First-principles data

## CoMn$_{2}$Si$_{3}$ (space group Cmmm, No. 65), +1.5% uniaxial strain along [100]
r2SCAN results
calculated energy band gap: 0.00 eV